Computed values

With PBE+D3(BJ), we obtain for ordered BiOCl₀.₇₅Br₀.₂₅ in No. 38 an atomic volume of 19 Å³/atom.
With GGA-PBEsol, we obtain for ordered Na₀.₁₂₅Li₀.₈₇₅F in No. 225 an atomic volume of 9 Å³/atom.